a Ge dangling bond (backed by three O) near the interface of GeO2 on Ge(110), 2.0 Å into the amorphous GeO2 from interface 2 | TASK (remark: one site in one model; one charge is only metastable; the same calculation in HSE06 missed its lab check) | E(+1/0) − EV, with EV of Ge: -0.35 eV